Calculated properties

We ran r2SCAN+rVV10 on GeAsP (P21) and found that its electron occupation of the 4s subshell per germanium atom is 1.3, its VBM-referenced center of mass of the occupied Ge 4s partial DOS is -9.10 eV, its electron occupation of the 4p subshell per germanium atom is 2.5, its electron occupation of the 4s subshell per arsenic atom is 1.7, its VBM-referenced center of mass of the occupied As 4s partial DOS is -10.41 eV and its electron occupation of the 4p subshell per arsenic atom is 3.3.
We ran r2SCAN+rVV10 on Re3Te8Cl3 (P21212) and found that its electron occupation of the 5d subshell per rhenium atom is 6.0, its VBM-referenced center of mass of the occupied Re 5d partial DOS is -2.85 eV, its electron occupation of the 5s subshell per tellurium atom is 1.9, its VBM-referenced center of mass of the occupied Te 5s partial DOS is -11.10 eV, its electron occupation of the 5p subshell per tellurium atom is 3.9 and its VBM-referenced center of mass of the occupied Te 5p partial DOS is -2.99 eV.
When PtPdLa4I2 (P2/m) is calculated with r2SCAN+rVV10, the electron occupation of the 5d subshell per platinum atom is 8.7, the occupied Pt 5d band center relative to the Fermi level is -4.08 eV, the electron occupation of the 5p subshell per iodine atom is 5.3 and the occupied I 5p band center relative to the Fermi level is -5.25 eV.
When Lu3NbO7 (P-1) is calculated with r2SCAN meta-GGA, the electron occupation of the 2p subshell per oxygen atom is 4.9 and the VBM-referenced center of mass of the occupied O 2p partial DOS is -2.42 eV.
We ran r2SCAN meta-GGA on RuTa14Ti (Cmmm) and found that its electron occupation of the 3d subshell per titanium atom is 2.9, its occupied Ti 3d band center relative to the Fermi level is -1.37 eV, its electron occupation of the 5d subshell per tantalum atom is 4.0, its occupied Ta 5d band center relative to the Fermi level is -1.83 eV, its electron occupation of the 4d subshell per ruthenium atom is 7.2 and its occupied Ru 4d band center relative to the Fermi level is -2.83 eV.
We ran r2SCAN meta-GGA on ZnMgCaSr (P4mm) and found that its electron occupation of the 3d subshell per zinc atom is 10 and its occupied Zn 3d band center relative to the Fermi level is -7.12 eV.
We ran r2SCAN meta-GGA on CmPdCuSi2 (I-4m2) and found that its number of electrons in occupied 6d states per curium atom is 2.4, its centre of gravity of the filled curium 6d states with respect to the Fermi energy is -3.05 eV, its number of electrons in occupied 5f states per curium atom is 7.1, its centre of gravity of the filled curium 5f states with respect to the Fermi energy is -3.33 eV, its electron occupation of the 4d subshell per palladium atom is 9.2 and its occupied Pd 4d band center relative to the Fermi level is -3.97 eV.
We ran r2SCAN meta-GGA on BaAu5In2 (Pnma) and found that its electron occupation of the 5p subshell per indium atom is 2.5 and its occupied In 5p band center relative to the Fermi level is -3.57 eV.